Calculated properties

clean, 2×1-reconstructed (001) face of germanium, band of the scissor of AsH2 bonded to Ge (one mode per cell) at the reacting site after the step AsH3(g) → AsH2* + H* (at the two atoms of one dimer (bare Ge and bare Ge)), supercell cross-section 2.6 nm² by r²SCAN+rVV10 (remark: the product may have lower forms) -> harmonic vibrational wavenumber ν̃ 974 cm^-1, harmonic vibrational frequency upon H-to-D isotopic substitution 693 cm^-1
the reaction MoOF4* → MoOF3* + F* on Mo(321) by RPBE//rev-vdW-DF2 (remark: this method puts whole depositions too far uphill) -> ΔE of reaction with adsorbates at infinite separation -1.45 eV